crystal, space group, system, method, remark, result, measured
Na4AgCl5 (sodium silver chloride), #71, "(100) face, t_film = 8.0 Å", DFT-PBE, -, electron affinity 3.12 eV, -
magnesium oxide(001), #225, t_film = 12.6 Å, MACE-MPA-0 (machine-learned potential), -, specific surface energy 0.70 J/m2, "surface energy 1.15 J/m² (rock-salt, (001) face)"
zinc-blende indium phosphide(110), #216, t_film = 4.2 Å, MACE-MPA-0+D3(BJ) (machine-learned potential), -, specific surface energy 0.68 J/m2, "surface energy 0.86 J/m² ((110) face, fracture surface energy)"
CdGeSe3, #160, -, optB86b-vdW, -, electronic density of states near the Fermi level (within about 0.2 eV) 0.642 states/eV per atom, -
Pb2HfSnO6, Amm2, -, WC, doubtful: it includes the strain energy of another functional's geometry, formation energy from the elements -2.00 eV atom⁻¹, -
Y3Sc2Al2N7 (yttrium scandium aluminum nitride), #160, -, DFT-r2SCAN, -, lattice constant a 3.236 angstrom; c lattice constant 55.07 angstrom, -
tungsten(111), #229, t_film = 14.6 Å, DFT-PBE, -, electronic density of states near the Fermi level (within about 0.2 eV) 0.438 states/eV per atom, -
InGaAs2 (indium gallium arsenide), #156, "V_As⁰ center (site 3 of 6), 48-atom supercell", revPBE+D3(BJ), "doubtful: the moment doesn't fit the electron count, so bands are partly filled on this k-mesh", calculated HOMO-LUMO energy gap ΔEHL 0.000 eV, -